DFT results

compound & space group & functional & computed widest gap near the Fermi level [eV] & computed gap between filled and empty levels [eV] \\
\hline
CsCaAt3 & P63/mmc & HISS & 3.861 & 3.861 \\